DFT results

r²SCAN run on Cd3BaTe4 [#123] finished: calculated band gap Eg = 0.00 eV
MS1 run on ordered AlAs0.75Sb0.25 [#25], +1% biaxial strain in the (001) plane, other dimensions held finished: calculated band gap Eg = 1.32 eV
GGA-PBEsol run on MgKPCl6 [#149], +3.6% biaxial strain in the (10-10) plane finished: V/N = 28.2 A^3/atom
PBEsol+SOC run on CrSe [#194] finished: calculated band gap Eg = 0.00 eV
LDA+U run on Al2CuAsSe2 [#119] finished: V/N = 21.4 A^3/atom
GGA-PBEsol run on Ga3AuBa [#107] finished: density of electronic states g(E) within roughly 0.2 eV on either side of the Fermi level = 0.418 states/eV per atom, polycrystalline shear modulus in the Voigt-Reuss-Hill approximation = 32.03 GPa, Young's modulus (Voigt–Reuss–Hill average) = 82.48 GPa, elastic modulus C11 = 102.3 GPa, elastic modulus C12 = 34.87 GPa, elastic modulus C13 = 52.27 GPa
optB88-vdW run on SnPbC3Si3 [Pm] finished: enthalpy of formation = 0.54 eV atom⁻¹
HSE run on Ag2Ti2C [#166] finished: density of electronic states g(E) within roughly 0.2 eV on either side of the Fermi level = 0.298 states/eV per atom
GGA-PBEsol run on TaSrP2O8 [#12], on the lattice of SrVP2O8 finished: min. optical phonon freq. at Γ (imag. as negative) = -48.37 cm^-1
r²SCAN run on Ti6P [#162] finished: V/N = 17.7 A^3/atom
HSE06+BSE run on Al3P2As [P3m1] finished: refractive index at 589 nm including excitonic effects = 3.175
r²SCAN run on MoW2 [#69] finished: crystallographic density Dx = 16.22 g cm⁻³, average distance from each atom to its closest neighbor = 2.736 Å, a = 3.162 Å, lattice parameter b = 4.475 Å, c-axis length = 13.41 Å, mean distance between the tungsten site and the 14 closest atoms = 2.921 Å